DFT results

[DFT (r2SCAN)] Ag₅Mg (space group Cmmm, #65): rigidity modulus = 30 GPa, Young's modulus (Y) = 81 GPa
[DFT (r2SCAN)] Co₃Nb₂Ge (space group P6₃/mmc, #194): rigidity modulus = 95 GPa, Young's modulus (Y) = 246 GPa
[DFT (r2SCAN)] DyLa₃ (space group I4/mmm, #139): rigidity modulus = 12 GPa, Young's modulus (Y) = 32 GPa
[DFT (r2SCAN)] IrZr₆Sb₂ (space group P6̄2m, #189): rigidity modulus = 68 GPa, Young's modulus (Y) = 173 GPa
[DFT-PBEsol] TaZrC₂ (space group R3̄m, #166): rigidity modulus = 209 GPa, Young's modulus (Y) = 505 GPa
[DFT-PBEsol] BiGa₄Sb₃ (space group P4̄3m, #215): rigidity modulus = 28 GPa, Young's modulus (Y) = 71 GPa
[r2SCAN+rVV10] Y₂GeAs (space group R3̄m, #166): rigidity modulus = 32 GPa, Young's modulus (Y) = 85 GPa
[DFT (r2SCAN)] TaTiC₂ (space group R3̄m, #166): rigidity modulus = 223 GPa, Young's modulus (Y) = 536 GPa
[DFT (r2SCAN)] SnHgTl₂Te₄ (space group I4̄2m, #121): rigidity modulus = 12 GPa, Young's modulus (Y) = 30 GPa
[DFT (r2SCAN)] Zn₂NI (space group Pnma, #62): rigidity modulus = 25 GPa, Young's modulus (Y) = 65 GPa
[DFT (r2SCAN)] ScMg2Au3 (space group P-3m1): rigidity modulus = 35 GPa, Young's modulus (Y) = 95 GPa
[DFT (r2SCAN)] Bi₅O₂S₅ (space group C2/m, #12): rigidity modulus = 17 GPa, Young's modulus (Y) = 46 GPa
[DFT (r2SCAN)] Sc2Nb3Si3 (space group Cmcm): rigidity modulus = 91 GPa, Young's modulus (Y) = 226 GPa
[r2SCAN+rVV10] Ga₂Sc₅Sb (space group Cmcm, #63): rigidity modulus = 60 GPa, Young's modulus (Y) = 145 GPa
[DFT (r2SCAN)] YPb₂SbO₆ (space group C2/c, #15): rigidity modulus = 58 GPa, Young's modulus (Y) = 148 GPa
[DFT (r2SCAN)] ZrTi2N (space group Cmmm): rigidity modulus = 96 GPa, Young's modulus (Y) = 237 GPa
[DFT (r2SCAN)] Bi₂SnPt₃ (space group Cmcm, #63): rigidity modulus = 35 GPa, Young's modulus (Y) = 95 GPa
[DFT (r2SCAN)] pyrochlore Ti₂Er₂O₇: rigidity modulus = 114 GPa, Young's modulus (Y) = 290 GPa
[DFT (r2SCAN)] phoenicochroite (CrPb₂O₅): rigidity modulus = 14 GPa, Young's modulus (Y) = 37 GPa
[DFT (r2SCAN)] ZnIr₃Sm₃ (space group Cmcm, #63): rigidity modulus = 31 GPa, Young's modulus (Y) = 85 GPa
[DFT (r2SCAN)] CaLaMnNbO6 (space group Pc): rigidity modulus = 64 GPa, Young's modulus (Y) = 169 GPa
[DFT (r2SCAN)] PdVTi₂ (space group Fm3̄m, #225): rigidity modulus = 53 GPa, Young's modulus (Y) = 140 GPa
[DFT (r2SCAN)] Al₂Si₂O₇ (space group P2₁/c, #14): rigidity modulus = 88 GPa, Young's modulus (Y) = 221 GPa
[r2SCAN+rVV10] BiLaSrBaO₆ (space group P1̄, #2): rigidity modulus = 51 GPa, Young's modulus (Y) = 134 GPa
[DFT (r2SCAN)] Ru₅V₄Mg (space group P4/mmm, #123): rigidity modulus = 106 GPa, Young's modulus (Y) = 273 GPa
[r2SCAN+rVV10] SnPd₂K₂ (space group Immm, #71): rigidity modulus = 16 GPa, Young's modulus (Y) = 42 GPa
[DFT (r2SCAN)] rorisite (CaClF) (space group P4/nmm, #129): rigidity modulus = 30 GPa, Young's modulus (Y) = 75 GPa
[DFT (r2SCAN)] perovskite VScO₃: rigidity modulus = 76 GPa, Young's modulus (Y) = 203 GPa
[DFT (r2SCAN)] orthorhombic perovskite ZrSrO₃ (space group Pnma, #62): rigidity modulus = 90 GPa, Young's modulus (Y) = 227 GPa [experimental value: Young's modulus = 169.5 GPa (perovskite, ceramic, pressureless sintered, nanoindentation)]
[DFT (r2SCAN)] Ag2BeSnTe4 (space group I-42m): rigidity modulus = 17 GPa, Young's modulus (Y) = 45 GPa
[DFT (r2SCAN)] Y₂BaS₄ (space group Pnma, #62): rigidity modulus = 35 GPa, Young's modulus (Y) = 88 GPa
[r2SCAN+rVV10] As3TeSe2 (space group P-3m1): rigidity modulus = 25 GPa, Young's modulus (Y) = 62 GPa